Computed values

| Crystal | System | Method | Remark | Result |
|---|---|---|---|---|
| amorphous ternary oxide containing indium and gallium in a mole ratio of 1 to 1 | O atom (bonded to 1 In and 3 Ga at 1.97 to 2.16 Å), quenched sample no. 5, free of defects | r2SCAN | such values missed their lab check; a learned potential made the glass | ¹⁷O QCC (C_Q) 1.73 MHz; quadrupolar asymmetry parameter η$_{Q}$ 0.44 |
| amorphous multicomponent oxide with In, Ga and Zn cations in a mole ratio of 3:2:1 | O atom (bonded to 4 In at 2.13 to 2.32 Å), quenched sample no. 8, free of defects | HSE06 on r²SCAN geometries | such values missed their lab check; a learned potential made the glass | ¹⁷O QCC (C_Q) 2.67 MHz |
| amorphous Ga$_{2}$O$_{3}$ | O atom (bonded to 3 Ga; 2.43 Å from the defect) at interstitial H (charge +1; as a hydroxyl; nearest metals Ga at 2.4 Å, Ga at 2.4 Å, Ga at 2.5 Å, Ga at 2.5 Å and Ga at 2.6 Å) | r2SCAN | such values missed their lab check; a learned potential made the glass | ¹⁷O QCC (C_Q) 5.92 MHz; quadrupolar asymmetry parameter η$_{Q}$ 0.65 |
| amorphous ternary oxide containing gallium and zinc in a mole ratio of 1 to 1 | O atom (bonded to 2 Ga and 2 Zn; to 2 Ga and 1 Zn without the defect; 2.96 Å from the defect) at an O vacancy (charge 0; the missing O was bonded to 2 Ga and 1 Zn; nearest metals Ga at 1.6 Å, Zn at 1.7 Å, Ga at 2.8 Å, Zn at 3.0 Å and Ga at 3.2 Å) | LAK on r²SCAN geometries | such values missed their lab check; a learned potential made the glass | ¹⁷O QCC (C_Q) 5.04 MHz |
| amorphous ternary oxide containing gallium and zinc in a mole ratio of 5 to 1 | O atom (bonded to 1 Ga and 2 Zn; 3.92 Å from the defect) at an O vacancy (charge +2; the missing O was bonded to 3 Ga; nearest metals Ga at 2.0 Å, Ga at 2.2 Å, Ga at 2.2 Å, Ga at 3.1 Å and Ga at 3.6 Å) | LAK on r²SCAN geometries | such values missed their lab check; a learned potential made the glass | ¹⁷O QCC (C_Q) 4.80 MHz |
| amorphous multicomponent oxide with In, Ga and Zn cations in a mole ratio of 1:3:6 | O atom (bonded to 2 In and 2 Zn; 3.79 Å from the defect) at an O vacancy (charge +2; the missing O was bonded to 2 Ga and 1 Zn; nearest metals Ga at 1.8 Å, Zn at 1.9 Å, Ga at 2.7 Å, In at 3.1 Å and Zn at 3.1 Å) | HSE06 on r²SCAN geometries | such values missed their lab check; a learned potential made the glass | ¹⁷O QCC (C_Q) 3.51 MHz |
| amorphous ternary oxide containing gallium and zinc in a mole ratio of 1 to 5 | O atom (bonded to 1 Ga and 3 Zn; 3.23 Å from the defect) at an O vacancy holding two H (charge 0; as two H on metals; the missing O was bonded to 1 Ga and 3 Zn; nearest metals Ga at 1.8 Å, Zn at 2.0 Å, Zn at 2.7 Å, Zn at 2.8 Å and Zn at 3.1 Å) | LAK on r²SCAN geometries | such values missed their lab check; a learned potential made the glass | ¹⁷O QCC (C_Q) 3.36 MHz |
| amorphous In-Ga-Zn oxide (In:Ga:Zn = 5:1:6) | O atom (bonded to 2 In and 2 Zn at 2.04 to 2.24 Å), defect-free, quenched sample 5 | r2SCAN | such values missed their lab check; a learned potential made the glass | ¹⁷O QCC (C_Q) -2.35 MHz; quadrupolar asymmetry parameter η$_{Q}$ 0.27 |
| amorphous ternary oxide containing indium and gallium in a mole ratio of 3 to 1 | O atom (bonded to 3 In and 1 Ga; 3.03 Å from the defect) at an O vacancy holding two H (charge 0; as two H on metals; the missing O was bonded to 2 In and 2 Ga; nearest metals Ga at 1.8 Å, In at 2.3 Å, Ga at 2.5 Å, In at 2.6 Å and Ga at 3.5 Å) | LAK on r²SCAN geometries | such values missed their lab check; a learned potential made the glass | ¹⁷O QCC (C_Q) 3.12 MHz |
| amorphous multicomponent oxide with In, Ga and Zn cations in a mole ratio of 1:4:1 | O atom (bonded to 1 In and 2 Ga at 1.85 to 2.11 Å), quenched sample no. 3, free of defects | HSE06 on r²SCAN geometries | such values missed their lab check; a learned potential made the glass | ¹⁷O QCC (C_Q) 5.67 MHz |
| amorphous In-Zn oxide (In:Zn = 5:1) | O atom (neighbours In at 2.10 Å (which has 5 O), In at 2.14 Å (5 O), In at 2.19 Å (5 O); 3.18 Å from the defect) at an O vacancy (charge +2; the missing O was bonded to 3 In; nearest metals In at 2.3 Å, In at 2.5 Å, In at 3.2 Å, In at 3.6 Å and In at 3.7 Å) | r2SCAN | such values missed their lab check; a learned potential made the glass; includes a lasting rearrangement of the glass; the sign means little, as η is near 1 | ¹⁷O QCC (C_Q) -4.27 MHz; quadrupolar asymmetry parameter η$_{Q}$ 0.99 |
| amorphous multicomponent oxide with In, Ga and Zn cations in a mole ratio of 5:1:3 | O atom (bonded to 1 Ga and 2 Zn at 1.89 to 1.95 Å), quenched sample no. 6, free of defects | r2SCAN | such values missed their lab check; a learned potential made the glass | ¹⁷O QCC (C_Q) 4.11 MHz; quadrupolar asymmetry parameter η$_{Q}$ 0.30 |
| amorphous ternary oxide containing indium and gallium in a mole ratio of 1 to 5 | O atom (bonded to 2 In and 2 Ga; 3.34 Å from the defect) at an O vacancy holding one H (charge +1; as H on metal; the missing O was bonded to 3 Ga; nearest metals Ga at 1.7 Å, Ga at 2.1 Å, Ga at 2.2 Å, Ga at 3.4 Å and Ga at 3.6 Å) | r2SCAN | such values missed their lab check; a learned potential made the glass; the structure isn't a minimum in HSE06 | ¹⁷O QCC (C_Q) -2.39 MHz; quadrupolar asymmetry parameter η$_{Q}$ 0.75 |
| amorphous multicomponent oxide with In, Ga and Zn cations in a mole ratio of 3:1:1 | O atom (bonded to 2 In and 2 Ga; 2.57 Å from the defect) at interstitial H (charge +1; as a hydroxyl; nearest metals Ga at 2.4 Å, In at 2.6 Å, Ga at 2.6 Å, In at 2.9 Å and In at 2.9 Å) | LAK on r²SCAN geometries | such values missed their lab check; a learned potential made the glass | ¹⁷O QCC (C_Q) 2.10 MHz |
| amorphous ternary oxide containing indium and gallium in a mole ratio of 1 to 2 | O atom (bonded to 3 Ga at 1.85 to 1.93 Å), quenched sample no. 5, free of defects | HSE06 on r²SCAN geometries | such values missed their lab check; a learned potential made the glass | ¹⁷O QCC (C_Q) 4.36 MHz |
| amorphous In-Zn oxide (In:Zn = 1:3) | O atom (bonded to 3 In and 1 Zn; 2.75 Å from the defect) at an O vacancy holding one H (charge +1; as H on metal; the missing O was bonded to 1 In and 3 Zn; nearest metals Zn at 1.8 Å, Zn at 2.0 Å, In at 2.4 Å, Zn at 2.5 Å and Zn at 3.0 Å) | r2SCAN | such values missed their lab check; a learned potential made the glass | ¹⁷O QCC (C_Q) -2.59 MHz; quadrupolar asymmetry parameter η$_{Q}$ 0.84 |